DFT results

## Cu-decorated Σ9 [1-10] (221) symmetrical tilt GB in CsCl-type RuAl (Cu on Ru sites), solute coverage 1.25 atoms/nm²
r²SCAN results
remark: not checked against measurements
segregation energy at the most favourable site relative to the corresponding bulk RuAl site, negative if bound: -0.18 eV